Calculated properties

- hexagonal ScPtNiGa [P-6m2, No. 187]: DFT (LDA) density of states within about 0.2 eV of the Fermi level 0.645 states/eV per atom
- AuCd-type MoPt: LDA (VWN) density of states within about 0.2 eV of the Fermi level 0.752 states/eV per atom, mean Fermi velocity 3.667 10⁵ m/s
- cubic TiMo3CN3 [Pm-3m, No. 221]: DFT (PBEsol) density of states within about 0.2 eV of the Fermi level 0.558 states/eV per atom, shear modulus (Hill average) 134.6 GPa, Young's modulus (Hill average) 357.5 GPa, elastic constant C11 729.7 GPa, elastic constant C12 156.3 GPa, elastic constant C44 76.67 GPa
- tetragonal Rb2NaZnF6 [I4/mmm, No. 139], lattice parameters set to K2NaZnF6 values: DFT (r2SCAN) (remark: doubtful: the average over energy may be far from the value at the Fermi level itself, and can even change the other way) density of states within about 0.2 eV of the Fermi level 0.842 states/eV per atom
- Ir5ZnAl4 [P4/mmm]: DFT (LDA) density of states within about 0.2 eV of the Fermi level 0.128 states/eV per atom
- tetragonal Pd2Ni [I4/mmm, No. 139], +3% uniaxial strain parallel to [001]: BLYP density of states within about 0.2 eV of the Fermi level 1.478 states/eV per atom, mean Fermi velocity 2.856 10⁵ m/s, spin polarisation near the Fermi level -69.74 %, largest spin moment on one atom 0.822 μB
- tetragonal NbPt4 [I4/m, No. 87]: MS1 density of states within about 0.2 eV of the Fermi level 1.021 states/eV per atom
- rhombohedral TaMo6 [R-3m, No. 166], biaxially strained by -2% in the (0001) plane: DFT (PBEsol) density of states within about 0.2 eV of the Fermi level 0.492 states/eV per atom, energy relative to the unstrained cell 16.46 meV/atom, mean in-plane stress, positive in tension -8.598 GPa